First-principles data

| Formula | Case | Theory | Remark | Quadrupole coupling C_Q of ¹⁷O [MHz] |
|---|---|---|---|---|
| low-density a-InGaZnO4 (ρ = 5.53 g/cm³) | O atom (bonded to 2 In and 1 Ga; 2.83 Å from the defect) at an O vacancy holding two H (charge +2; as one H on metal and a hydroxyl; the missing O was bonded to 3 In and 1 Ga; nearest metals Ga at 1.9 Å, In at 2.3 Å, In at 2.4 Å, In at 2.6 Å and In at 3.5 Å) | LAK on r2SCAN geometries | such values missed their lab check; a learned potential made the glass; includes a lasting rearrangement of the glass; the sign means little, as η is near 1 | -3.96 |
| amorphous In-Ga-Zn-O (In:Ga:Zn = 3:1:1) | O atom (bonded to 2 In and 1 Ga; 2.79 Å from the defect) at an O vacancy holding one H (charge +1; as H on metal; the missing O was bonded to 3 In; nearest metals In at 2.0 Å, In at 2.1 Å, In at 2.2 Å, In at 3.2 Å and Ga at 3.6 Å) | HSE06 on r2SCAN geometries | such values missed their lab check; a learned potential made the glass | 3.94 |